First-principles data

MS-B86bl predicts that neutral antisite W on the Nb sublattice (W_Nb) in TaNb2WS8 (Imm2, No. 44) (relative to the pure elements, supercell of 24 atoms) (remark: doubtful: it includes the strain energy of another functional's geometry) has an E_f of 0.77 eV. hybrid DFT (HSE06) predicts that the neutral C interstitial (C_i) in RhPdIn2 (P4/mmm, No. 123) (relative to the pure elements, supercell of 32 atoms) (remark: doubtful: it includes the strain energy of another functional's geometry) has an E_f of 3.59 eV. DFT (PBEsol) gives neutral interstitial Sr (Sr_i) in SrScPd2Al (I-4m2, No. 119) (relative to the pure elements, supercell of 25 atoms) an E_f of 3.46 eV. DFT (r2SCAN) predicts that a neutral Si vacancy (next to 1 Ge and 3 Si) in Sn5Ge3Si6 (P1) (28-atom cell, from the pure elements) has an E_f of 2.16 eV. BEEF-vdW predicts that the neutral H interstitial (H_i) in Sr6ZnIn (C2/m, No. 12) (relative to the pure elements, supercell of 32 atoms) (remark: doubtful: it includes the strain energy of another functional's geometry) has an E_f of -0.65 eV. r²SCAN+SOC predicts that a neutral In vacancy (V_In) in Zr3Au2In (P4/mmm, No. 123) (relative to the pure elements, supercell of 24 atoms) (remark: doubtful: it includes the strain energy of another functional's geometry) has an E_f of 2.89 eV. DFT (r2SCAN) gives a neutral C vacancy (V_C) in CrNbCN (P4/mmm, No. 123) (relative to the pure elements, supercell of 32 atoms) (remark: doubtful: it includes the strain energy of another functional's geometry) an E_f of 0.69 eV. PET-OMat-S (machine-learned potential) gives neutral antisite Mn on the In sublattice (Mn_In) in Zr6MnIn2 (P-62m, No. 189) (relative to the pure elements, supercell of 27 atoms) an E_f of 1.19 eV. DFT (r2SCAN) predicts that a neutral O interstitial in MnGa4Al (I4/mcm) (24-atom cell, from the pure elements) (remark: doubtful: it includes the strain energy of another functional's geometry) has an E_f of -2.05 eV. SCAN+rVV10 gives a neutral Te vacancy (next to 2 Nb and 1 Re) in NbReS2Te2 (Imm2) (36-atom cell, from the pure elements) (remark: doubtful: it includes the strain energy of another functional's geometry) an E_f of 1.86 eV. DFT (PBEsol) gives a neutral Po vacancy in NaLiPo (P4/nmm) (24-atom cell, from the pure elements) an E_f of 3.18 eV. r²SCAN+SOC predicts that neutral interstitial Pt (Pt_i) in Ba6PtAu2Zn (R3, No. 146) (relative to the pure elements, supercell of 30 atoms) (remark: doubtful: it includes the strain energy of another functional's geometry) has an E_f of -1.50 eV. BEEF-vdW gives neutral antisite C on the Ti sublattice (C_Ti) in TiNbCAs (P-3m1, No. 164) (relative to the pure elements, supercell of 32 atoms) (remark: doubtful: it includes the strain energy of another functional's geometry) an E_f of 6.73 eV. DFT (PBEsol) predicts that neutral interstitial Y (Y_i) in YIr4Ge6 (I-42m, No. 121) (relative to the pure elements, supercell of 33 atoms) (remark: doubtful) has an E_f of 0.74 eV. r²SCAN+SOC gives a neutral N vacancy (V_N) in La3N2S (P-3m1, No. 164) (relative to the pure elements, supercell of 24 atoms) an E_f of 3.82 eV. hybrid DFT (HSE06) gives a neutral Se vacancy (next to 1 Al, 2 Cr and 1 Zn) in Zn2Cr3AlSe8 (R-3m) (28-atom cell, from the pure elements) (remark: doubtful: it includes the strain energy of another functional's geometry) an E_f of 2.86 eV. DFT (LDA) predicts that neutral antisite Se on the Sb sublattice (Se_Sb) in a sheet of Bi4Sb2SeTe8 (relative to the pure elements, supercell of 30 atoms) (remark: doubtful: it includes the strain energy of another functional's geometry) has an E_f of 1.34 eV. PET-OMAD-S (machine-learned potential) gives a neutral Ag vacancy (V_Ag) (site 3 of 3) in Ag5Cu4 (P-3m1, No. 164) (36-site supercell, μ_Cu at the Cu-rich limit) an E_f of 1.03 eV. DFT (PBEsol) gives a neutral Zn vacancy (next to 3 S and 1 Te) in CdZn2S2Te (P3m1) (24-atom cell, from the pure elements) (remark: doubtful) an E_f of 2.49 eV. vdW-DF-C09 predicts that a neutral Al vacancy (site 6 of 6) in Al3NP2 (P3m1) (48-atom cell, from the pure elements) (remark: doubtful: it includes the strain energy of another functional's geometry) has an E_f of 5.44 eV. DFT (r2SCAN) predicts that a neutral Ce vacancy in Sr2CeIrO6 (P21/c) (40-atom cell, from the pure elements) (remark: doubtful: it includes the strain energy of another functional's geometry) has an E_f of 8.64 eV. DFT (LDA) predicts that a neutral C vacancy in CsRbC2 (Pnma) (32-atom cell, from the pure elements) (remark: doubtful: it includes the strain energy of another functional's geometry) has an E_f of 3.18 eV. LAK predicts that a neutral Sr vacancy (V_Sr) in LiSr2RuO6 (Fm-3m, No. 225) (relative to the pure elements, supercell of 40 atoms) (remark: doubtful: it includes the strain energy of another functional's geometry) has an E_f of 8.48 eV. vdW-DF2 gives a neutral Cu vacancy (next to 4 Ag and 8 Cu) in Ag2Cu3 (P42/m) (30-atom cell, Ag-rich) (remark: doubtful: it includes the strain energy of another functional's geometry) an E_f of 0.43 eV.